Task: estimate the DFT (PBEsol) result for KInSe2 (space group I4/mcm).
Answer: lowest optical phonon at the zone centre (negative if imaginary) 62.64 cm⁻¹, mean electronic relative permittivity 6.140, mean linear thermal expansion coefficient at 300 K 27.32 10⁻⁶/K, thermal expansion coefficient across the c axis at 300 K 33.51 10⁻⁶/K, thermal expansion coefficient along the c axis at 300 K 14.94 10⁻⁶/K and mean Grüneisen parameter at 300 K 1.277